DFT results

According to DFT-PBEsol, an atomic C adsorbate on the (110)-oriented surface of NiAl (Pm$\bar{3}$m, No. 221) (unreconstructed, with the step along [1-11], on the vicinal (5 4 -1) surface with terraces 10.5 Å wide, one C per 9.9 Å of step, with C at the step, bonded to 1 Ni of the step's foot, 1 Al of the step's edge, 1 Al of the terrace and 1 Al of the step's foot) has a Δz above the unrelaxed step-edge atoms of -0.69 Å, a lateral distance from the unrelaxed step edge (positive towards the lower terrace) of 1.86 Å and a shortest C-Ni interatomic distance of 1.87 Å.
According to DFT-PBEsol, an atomic N adsorbate on the (110)-oriented surface of RuAl (Pm$\bar{3}$m, No. 221) (N adsorbed at the step and coordinated to 1 Ru in the edge row, on unreconstructed stepped (5 4 $\bar{1}$) with 10.9 Å terraces and steps parallel to [1$\bar{1}$1], one N every 10.3 Å along the step) has a Δz above the unrelaxed step-edge atoms of 1.05 Å, a lateral distance from the unrelaxed step edge (positive towards the lower terrace) of 0.61 Å and a shortest N-Ru interatomic distance of 1.75 Å.
According to DFT-PBEsol, an atomic C adsorbate on the (111)-oriented surface of Ir (Fm$\bar{3}$m, No. 225) (C in an hcp site at the close-packed B-type step (triangular microfacet) of unreconstructed vicinal (332), coordinated to 1 step-edge Ir and 2 terrace Ir, terrace width 12.5 Å, one C per 8.1 Å of step) has a Δz above the unrelaxed step-edge atoms of 0.96 Å, a lateral distance from the unrelaxed step edge (positive towards the lower terrace) of -1.58 Å and a shortest C-Ir interatomic distance of 1.90 Å.